{"formula": "tetragonal In3AlAs2Sb2", "sg": "#115", "xc": "GGA-PBEsol", "formation energy from the elements [eV per atom]": -0.16}
{"formula": "monoclinic SrCoInF7", "sg": "#15", "xc": "PBE+U", "formation energy from the elements [eV per atom]": -3.07}
{"formula": "orthorhombic Pb2GeCdTe4", "sg": "#65", "xc": "HSE06 hybrid DFT", "remark": "doubtful: it includes the strain energy of another functional's geometry", "formation energy from the elements [eV per atom]": -0.28}
{"formula": "tetragonal Mg2SnSiN4", "sg": "#82", "xc": "AM05", "remark": "doubtful: it includes the strain energy of another functional's geometry", "formation energy from the elements [eV per atom]": -0.73}
{"formula": "tetragonal Ga5P2AsSb2", "sg": "#119", "xc": "GGA-PBEsol", "formation energy from the elements [eV per atom]": -0.22}
{"formula": "monoclinic BaSr2Ag3O6", "sg": "#12", "xc": "HSE06 hybrid DFT", "remark": "doubtful: it includes the strain energy of another functional's geometry", "formation energy from the elements [eV per atom]": -1.38}
{"formula": "rhombohedral Al5N3PAs", "sg": "#160", "xc": "HSE06 hybrid DFT", "remark": "doubtful: it includes the strain energy of another functional's geometry", "formation energy from the elements [eV per atom]": -0.79}
{"formula": "trigonal In3Ga2BSb6", "sg": "#156", "xc": "r2SCAN meta-GGA", "formation energy from the elements [eV per atom]": 0.00}
{"formula": "cubic Cu6NAsBi2", "sg": "#225", "xc": "MACE-MPA-0 (machine-learned potential)", "formation energy from the elements [eV per atom]": 0.26}
{"formula": "BaAg2IrF8", "sg": "P2/m", "xc": "r2SCAN meta-GGA", "formation energy from the elements [eV per atom]": -2.14}
{"formula": "hexagonal Ti4AuAsO2", "sg": "#187", "xc": "vdW-DF-cx", "remark": "doubtful: it includes the strain energy of another functional's geometry", "formation energy from the elements [eV per atom]": -1.63}
{"formula": "Ca3GeO5", "sg": "P-43m", "xc": "MACE-MPA-0 (machine-learned potential)", "formation energy from the elements [eV per atom]": -2.70}
{"formula": "orthorhombic Sc4TeS2", "sg": "#63", "xc": "r2SCAN meta-GGA", "formation energy from the elements [eV per atom]": -1.60}
{"formula": "Ga3B2P2Sb3", "sg": "I-4m2", "xc": "SevenNet-l3i5 (machine-learned potential)", "remark": "doubtful: it relaxed to a cell whose proportions differ from the given one's by over 8%", "formation energy from the elements [eV per atom]": 0.07}
{"formula": "Au3Ga3S3Te2Se", "sg": "Cm", "xc": "GGA-PBEsol", "formation energy from the elements [eV per atom]": -0.16}
{"formula": "BaSrIn4O8", "sg": "P1", "xc": "MACE-MPA-0 (machine-learned potential)", "formation energy from the elements [eV per atom]": -1.98}
{"formula": "tetragonal YMn2B2", "sg": "#139", "xc": "GGA-PBEsol", "formation energy from the elements [eV per atom]": -0.41}
{"formula": "tetragonal Sc6AlGaO", "sg": "#131", "xc": "r2SCAN meta-GGA", "formation energy from the elements [eV per atom]": -1.02}
{"formula": "cubic Laves phase TiCo2", "xc": "r2SCAN meta-GGA", "formation energy from the elements [eV per atom]": -0.15}
{"formula": "Mg2Y3In", "sg": "Cmmm", "xc": "GGA-PBEsol", "formation energy from the elements [eV per atom]": -0.28}
{"formula": "trigonal Ti2FeF9", "sg": "#164", "xc": "WC", "remark": "doubtful: it includes the strain energy of another functional's geometry", "formation energy from the elements [eV per atom]": -3.01}
{"formula": "YSc2In2N5", "sg": "R3m", "xc": "SevenNet-0 (machine-learned potential)", "formation energy from the elements [eV per atom]": -1.01}
{"formula": "monoclinic PbSn5Te6", "sg": "#12", "xc": "WC", "formation energy from the elements [eV per atom]": -0.34}
{"formula": "tetragonal ScAuAg", "sg": "#107", "xc": "DFT-LDA", "formation energy from the elements [eV per atom]": -0.65}
{"formula": "monoclinic Ag5Ge", "sg": "#12", "xc": "GGA-PBEsol", "formation energy from the elements [eV per atom]": 0.04}
{"formula": "orthorhombic Sr5SSe4", "sg": "#71", "xc": "SevenNet-0 (machine-learned potential)", "formation energy from the elements [eV per atom]": -2.08}
{"formula": "monoclinic SiO2 (silicon(IV) oxide)", "sg": "#12", "xc": "r2SCAN+rVV10", "formation energy from the elements [eV per atom]": -3.01, "observed": "SiO2 (alpha, P3121): formation enthalpy = -910.94 kJ/mol (298 K)"}
{"formula": "orthorhombic C16H8Te3", "sg": "#19", "xc": "r2SCAN+rVV10", "formation energy from the elements [eV per atom]": 0.19}
{"formula": "orthorhombic FePt5", "sg": "#65", "xc": "mBEEF", "remark": "doubtful: it includes the strain energy of another functional's geometry", "formation energy from the elements [eV per atom]": -0.25}
{"formula": "orthorhombic Ca4Ir2RuPtN4", "sg": "#69", "xc": "GGA-PBEsol", "formation energy from the elements [eV per atom]": -0.69}
{"formula": "trigonal MoTa2Se3Te3", "sg": "#156", "xc": "HSE06 hybrid DFT", "remark": "doubtful: it includes the strain energy of another functional's geometry", "formation energy from the elements [eV per atom]": -0.54}
{"formula": "CsMg4Bi3", "sg": "P4/mmm", "xc": "r2SCAN meta-GGA", "formation energy from the elements [eV per atom]": -0.50}